Computed values

Within HSE06 at r2SCAN's lattice, Ta on Hf's site next to interstitial N in monoclinic HfO2 (space group P21/c) (charge 0, at a 3-fold site of O, C1 symmetry) is found to have a N–O bond length at the defect of 1.459 Å.